Computed values

Q: What does LAK give for La2Pd2SiAs (P-6m2)?
A: The density of states within about 0.2 eV of the Fermi level is 0.379 states/eV per atom.

Task: estimate the LDA+SOC result for Hf3TiRh2 (P4mm) (-2.25% biaxial strain in the (001) plane, other dimensions held).
Answer: density of states within about 0.2 eV of the Fermi level 0.646 states/eV per atom

Task: estimate the OFR2 result for ZnRh$_{2}$TiLa (No. 119) (keeping the LaTiPt$_{2}$Zn lattice).
Answer: density of states within about 0.2 eV of the Fermi level 0.699 states/eV per atom

Q: What does HSE06 give for Ti2CS (R3m) (on the lattice of Hf2CS) (remark: doubtful: the average over energy may be far from the value at the Fermi level itself, and can even change the other way)?
A: The density of states within about 0.2 eV of the Fermi level is 0.200 states/eV per atom.

Q: What does LDA give for WMoIrCo (Pmmm) (-1.2% biaxial strain in the (001) plane)?
A: The density of states within about 0.2 eV of the Fermi level is 0.606 states/eV per atom and the mean Fermi velocity is 5.567 10⁵ m/s.

Task: estimate the r²SCAN result for Ti$_{3}$CuRh$_{2}$ (No. 65).
Answer: density of states within about 0.2 eV of the Fermi level 0.795 states/eV per atom

Q: What does TM give for Mg3PtAl3Si2 (P-62m)?
A: The density of states within about 0.2 eV of the Fermi level is 0.223 states/eV per atom.

Task: estimate the WC result for In$_{2}$Zn (No. 140) (keeping the AgIn$_{2}$ lattice).
Answer: density of states within about 0.2 eV of the Fermi level 0.378 states/eV per atom